First-principles data

| Crystal | Symmetry | Case | Theory | Remark | Result |
|---|---|---|---|---|---|
| Mg₂CdHg₄Te₇ (magnesium cadmium mercury telluride) | #160 | - | DFT-r2SCAN | - | unit-cell parameter a 4.634 Å; cell length c 78.99 Å |
| Fe₅AlSi₄ (iron aluminum silicide) | #123 | - | DFT-r2SCAN | - | V/N 10 Å3/atom |
| CaLa₂Zn intermetallic | #71 | (001)-oriented surface, film thickness 12.3 Å | DFT-r2SCAN | - | density of electronic states g(E) within roughly 0.2 eV on either side of the Fermi level 1.282 states/eV per atom |
| Ti₃C (titanium carbide) | #71 | (100)-oriented surface, film thickness 9.1 Å | DFT-r2SCAN | - | E_vac − E_F 3.1 eV |
| Nb₆RuIn intermetallic | #200 | Ir_{Ru}, 1 out of 4 | DFT-PBEsol | - | substitution energy -0.9 eV |
| ScZrN₂ (scandium zirconium nitride) | #123 | (110)-oriented surface, film thickness 6.8 Å | DFT-PBEsol | - | density of electronic states g(E) within roughly 0.2 eV on either side of the Fermi level 0.209 states/eV per atom |
| K₃H₂F | #71 | (100)-oriented surface, film thickness 5.8 Å | HISS | - | calculated E_g (direct) 4.063 eV |
| HfMoO₄ (hafnium molybdenum oxide) | #65 | - | DFT-r2SCAN | - | V/N 12 Å3/atom |
| YPb₂SbO₆ | #12 | v_{Sb}⁰, 40-atom supercell, referenced to the pure elements | r2SCAN+rVV10 | - | defect formation enthalpy ΔH_f 11.1 eV |
| Hf₄Ti₂Al₃C₃ (hafnium titanium aluminum carbide) | #15 | Ge_{C} (site 2 of 2), 1 out of 6 | DFT-HSE06 | - | density of electronic states g(E) within roughly 0.4 eV on either side of the Fermi level 0.313 states/eV per atom |
| Mg₂RhGa intermetallic | #194 | Rhᵢ⁰, 32-atom host supercell | vdW-DF-cx | - | density of electronic states g(E) within roughly 0.4 eV on either side of the Fermi level 0.423 states/eV per atom |
| TaPt₂ intermetallic | - | film with its surfaces parallel to the (001) planes, ~8 Å thick ({11-20} of the parent hexagonal lattice), outermost Ta replaced by Nb | DFT-PBEsol | - | average nearest-neighbor distance 2.618 Å; vertical distance between the top and bottom atoms 7.093 Å; distance from a substituted site to the nearest host atom in the film 2.595 Å |
| Ru₂Co₃Ni₅ intermetallic | #156 | Pt_{Ni} (site 4 of 5), 20% Pt-doped | OFR2 | - | density of electronic states g(E) within roughly 0.4 eV on either side of the Fermi level 1.231 states/eV per atom; spin polarization P close to the Fermi level -37.98 %; cell spin magnetic moment 7.345 μ_B; maximum site-projected spin moment 1.854 μ_B |
| Al₃AsSb₂ | #186 | (101̄0)-oriented surface, film thickness 3.7 Å | HSEsol | doubtful: it includes the strain energy of another functional's geometry | surface energy 0.5 J/m2 |
| CaIrP (calcium iridium phosphide) | #198 | (001)-oriented surface, film thickness 9.2 Å | HSE12s | - | E_vac − E_F 4.0 eV |
| Ti₂Al₃ intermetallic | #83 | (110)-oriented surface, film thickness 17.7 Å | DFT-PBEsol | - | E_vac − E_F 3.8 eV |
| In₂Al₅Sb₇ (indium aluminum antimonide) | #44 | v_{Al}⁰ (site 2 of 3), 28-atom supercell, referenced to the pure elements | DFT-r2SCAN | doubtful: it includes the strain energy of another functional's geometry | defect formation enthalpy ΔH_f 2.8 eV |
| UWC2 | Pnma | (001) surface, 5.5 Å film | r2SCAN+D3(BJ) | - | E_vac − E_F 4.9 eV |
| YbPtBi intermetallic | #216 | Pd_{Pt}, 1 out of 16 | DFT-r2SCAN | - | substitution energy 0.3 eV |
| Ti₄Co₅Ag intermetallic | #123 | - | DFT-PBEsol | - | density of electronic states g(E) within roughly 0.2 eV on either side of the Fermi level 0.806 states/eV per atom |
| SrMgSn intermetallic | #62 | (001)-oriented surface, film thickness 17.5 Å | DFT-HSE06 | - | conduction band minimum below the vacuum level 2.1 eV |
| dibarium silicate (Ba₂SiO₄) | #11 | (010)-oriented surface, film thickness 5.7 Å | DFT-PBEsol | - | conduction band minimum below the vacuum level 1.2 eV |
| Ni₂CuAl₄ intermetallic | #166 | (101̄1)-oriented surface, film thickness 10.4 Å | rev-vdW-DF2 | doubtful: it includes the strain energy of another functional's geometry | surface energy 1.9 J/m2 |
| Ba₂Pd₄AuSn₃ intermetallic | #115 | v_{Au}⁰, 40-atom supercell, referenced to the pure elements | DFT-HSE06 | doubtful: it includes the strain energy of another functional's geometry | defect formation enthalpy ΔH_f 0.9 eV |